HoDy3Cs4Se8 (R-3m) was studied in r²SCAN+rVV10, where its energy offset between the first and second valence bands equals 0.00 eV.

Within r²SCAN+rVV10, C5H6ClN3 (P2_1/c) is found to have an energy offset between the first and second valence bands of 0.00 eV.